Q: What does PBEsol+DMFT give for TiTlSn in P21/m?
A: The theoretical band gap E<sub>g</sub> is 0.00 eV.

Task: estimate the DFT-r2SCAN result for a freestanding sheet of SnGeSb<sub>4</sub>Te<sub>8</sub> in C2/m (2-layer).
Answer: theoretical band gap E<sub>g</sub> 0.49 eV